BaO8Si2U (#63), neutral V_O center (site 3 of 5), supercell size: 24 atoms by HSE (remark: doubtful: differences from other cells or methods may come from unequal k-meshes, smearings or other settings) -> largest local spin magnetic moment μ_spin 1.313 Bohr magnetons
F6KRh (#148), (11-20) surface plane, film thickness 11.2 Å by r²SCAN -> largest local spin magnetic moment μ_spin 1.117 Bohr magnetons
NiCr2O4 (I41/amd), Pt substituting for Ni, 1 in 4 by GGA-PBEsol -> largest local spin magnetic moment μ_spin 2.344 Bohr magnetons
stannite Cu2CdSnS4 (I-42m), Pt substituting for Cd, 1 in 4 by HISS -> largest local spin magnetic moment μ_spin 0.874 Bohr magnetons
wolframite-type MoNiO4, Ta_Mo center, site fraction 1/4 by GGA-PBEsol -> largest local spin magnetic moment μ_spin 1.345 Bohr magnetons
NpO2Se2Th (#74) by HSE -> largest local spin magnetic moment μ_spin 3.075 Bohr magnetons
CaCuPtO4 (Imma) by r²SCAN -> largest local spin magnetic moment μ_spin 0.615 Bohr magnetons
CoCsF3 (#194), (11-20) surface plane, film thickness 6.2 Å by r2SCAN+rVV10 -> largest local spin magnetic moment μ_spin 2.655 Bohr magnetons